Task: estimate the r2SCAN result for tetragonal MgAu5Ge (space group #123).
Answer: Fermi-level density of states 0.34 per eV per atom

Q: What does r2SCAN give for orthorhombic RhPt3In (space group #63)?
A: The Fermi-level density of states is 0.70 per eV per atom.